At the RPBE at r2SCAN's lattice level, F$_{\mathrm{O}}$ in α-Al$_2$O$_3$ [R-3c] (C2 geometry, q = +1) shows a mean F–Al distance (defect F to 2 Al neighbours) of 1.939 Å.